Calculated properties

At the rev-vdW-DF2 level, Zn2SbBr in P3m1 (on the lattice of Zn2AsBr) shows an electronic density of states near the Fermi level (within about 0.2 eV) of 0.155 states/eV per atom.
At the PBE level, a nanosheet of Sb$_{2}$Te$_{3}$ (uniaxial ε = +1.6% along the shortest lattice translation) (remark: without LO-TO splitting) shows a highest Γ-point phonon frequency of 167 cm-1.
According to LDA, tetragonal RbCuMnN$_{2}$ in P$\bar{4}$m2 (at a pressure of 1.5 GPa) has an electronic density of states near the Fermi level (within about 0.2 eV) of 0.601 states/eV per atom, a spin polarisation in the vicinity of the Fermi level of 26.86 % and a max. atomic spin moment m$_{s}$ of 2.556 Bohr magnetons.
At the LDA level, monoclinic HfRuN in Pm (remark: doubtful: it includes the strain energy of another functional's geometry) shows a ΔE$_{f}$ of -0.95 eV/atom.